- Pd13B2 in P-1, (131) surface: r2SCAN E<sub>vac</sub> − E<sub>F</sub> 5.04 eV